DFT results

1. FeB-type hafnium monosilicide: hybrid DFT (HSE06) density of states within about 0.2 eV of the Fermi level 0.170 states/eV per atom
2. Ag₄CaP₂ (space group Cmmm), at 2.5 gigapascals: DFT-PBEsol density of states within about 0.2 eV of the Fermi level 0.242 states/eV per atom
3. WV₃Ta₂ (space group R3̄m): OFR2 density of states within about 0.2 eV of the Fermi level 0.582 states/eV per atom
4. Cr₃Si (trichromium silicide) (space group Fm3̄m), under uniaxial strain of +1.6% in the [001] direction, other dimensions fixed: DFT (r2SCAN) (remark: doubtful) density of states within about 0.2 eV of the Fermi level 0.673 states/eV per atom, mean Fermi velocity 2.490 10⁵ m/s, spin polarisation near the Fermi level -99.98 %, largest spin moment on one atom 2.225 μB, energy relative to the unstrained cell 2.113 meV/atom, uniaxial stress, positive in tension 2.990 GPa
5. LaY2Si6 (space group R-3m): DFT (LDA) density of states within about 0.2 eV of the Fermi level 0.631 states/eV per atom
6. Pt₂VNb (space group P4/mmm): DFT-PBEsol density of states within about 0.2 eV of the Fermi level 0.645 states/eV per atom, mean Fermi velocity 4.907 10⁵ m/s, shear modulus (Hill average) 141.4 GPa, Young's modulus (Hill average) 359.6 GPa, elastic constant C11 372.6 GPa, elastic constant C12 231.1 GPa
7. Co₂LaB₂ (space group Fddd), with the lattice vectors of YCo₂B₂: DFT (r2SCAN) (remark: doubtful: the average over energy may be far from the value at the Fermi level itself, and can even change the other way) density of states within about 0.2 eV of the Fermi level 0.404 states/eV per atom
8. GaNb (space group Cmcm): DFT (LDA) density of states within about 0.2 eV of the Fermi level 0.265 states/eV per atom, mean Fermi velocity 4.345 10⁵ m/s
9. Ga₂In (space group I4/mmm): AM05 density of states within about 0.2 eV of the Fermi level 0.369 states/eV per atom, mean Fermi velocity 12.07 10⁵ m/s
10. Ru2PdAl3 (space group Cmmm): r2SCAN-L density of states within about 0.2 eV of the Fermi level 0.212 states/eV per atom
11. LaZn3Al (space group I4mm): DFT (r2SCAN) density of states within about 0.2 eV of the Fermi level 0.399 states/eV per atom, Drude plasma energy (mean over directions) 5.302 eV, Drude plasma energy (in the basal plane) 5.208 eV, Drude plasma energy (along c) 5.484 eV, resistivity times mean free path, ρλ (mean over directions) 13.45 10⁻¹⁶ Ω m², resistivity times mean free path, ρλ (in the basal plane) 13.78 10⁻¹⁶ Ω m²
12. In₃P₂ (space group P3̄m1): r2SCAN+SOC (remark: doubtful) density of states within about 0.2 eV of the Fermi level 0.336 states/eV per atom
13. GaMgCaSr (space group F4̄3m): OFR2 density of states within about 0.2 eV of the Fermi level 0.547 states/eV per atom, mean Fermi velocity 5.613 10⁵ m/s
14. CuLiC₂ (space group P4/mmm): DFT (r2SCAN) density of states within about 0.2 eV of the Fermi level 0.032 states/eV per atom
15. InBSb₂ (space group P4̄m2): HLE17 density of states within about 0.2 eV of the Fermi level 0.058 states/eV per atom
16. Ni5GeAl (space group P4/mmm): TM density of states within about 0.2 eV of the Fermi level 0.902 states/eV per atom
17. RhIr₃Co₂Ta₂ (space group Fmmm): DFT (LDA) density of states within about 0.2 eV of the Fermi level 0.591 states/eV per atom
18. HfVS2Te2 (space group P-6m2), on the lattice of HfMoS2Te2: r2SCAN+rVV10 density of states within about 0.2 eV of the Fermi level 0.334 states/eV per atom, spin polarisation near the Fermi level -9.60 %, largest spin moment on one atom 1.291 μB
19. L12 Pt3Ag (space group Pm-3m), +2% uniaxial strain along [110]: LAK density of states within about 0.2 eV of the Fermi level 0.941 states/eV per atom, mean Fermi velocity 4.032 10⁵ m/s, energy relative to the unstrained cell 2.171 meV/atom, uniaxial stress, positive in tension 1.977 GPa
20. Zr₂Ti (space group I4/mmm), with the lattice vectors of HfZr₂: r2SCAN+SOC density of states within about 0.2 eV of the Fermi level 1.763 states/eV per atom, mean Fermi velocity 2.431 10⁵ m/s
21. Cu3Au-type CdPt₃, (001)-plane biaxial strain: +1.6%: GAM density of states within about 0.2 eV of the Fermi level 1.046 states/eV per atom, mean Fermi velocity 3.713 10⁵ m/s, energy relative to the unstrained cell 3.075 meV/atom, mean in-plane stress, positive in tension 1.813 GPa
22. PbCu₂Mg₃ (space group P4/mmm): DFT (r2SCAN) density of states within about 0.2 eV of the Fermi level 0.296 states/eV per atom
23. La2PdIrGa4 (space group Amm2): DFT (r2SCAN) density of states within about 0.2 eV of the Fermi level 0.570 states/eV per atom
24. SnAg₂BeO₄ (space group I4̄): DFT-PBEsol density of states within about 0.2 eV of the Fermi level 0.336 states/eV per atom